Calculated properties

formula, space group, functional, magnetic moment [μB per atom]
InAlN2, P1, r2SCAN+rVV10, 0.0